First-principles data

At the r2SCAN level, a (112)-oriented HfTaPS surface (Imm2) shows a surface formation energy of 1.94 J m-2.